Task: estimate the DFT (r2SCAN) result for V_W in W₅Si₃ (pentatungsten trisilicide) (I4/mcm) (the 16k W site).
Answer: relaxation volume V_rel calculated with a supercell of 192 lattice sites -3.8 Å3 and separation between the vacancy center and the closest silicon atom 2.36 Å